Ti$_{3}$Au in contact with O-terminated diamond(001) was studied in r²SCAN, where its interface energy E$_{int}$ equals -5.79 J m-2.
P42/mnm TaO2(100) on F-43m GaN(110) was studied in r2SCAN+rVV10, where its shortest nearest-neighbour distance across the interface equals 1.88 Å and its dipole potential step across the interface equals 1.04 eV.